DFT results

PET-OMat-S (machine-learned potential) gives TaRuCoAl [P4mm] an atomic volume of 14.1 Å^3/atom.
PET-OMAD-S (machine-learned potential) gives Ag3NbSe4 [Imm2] an atomic volume of 25.6 Å^3/atom.
MACE-MPA-0+D3(BJ) (machine-learned potential) gives InAlO3 [R32] an atomic volume of 10.7 Å^3/atom.
revPBE gives Hf2ZrTiSe8 [P-42m] an atomic volume of 24.3 Å^3/atom.